Calculated properties

Gd2Rh12As7 (P-3) / PBE+U / largest spin moment on one atom 6.890 μB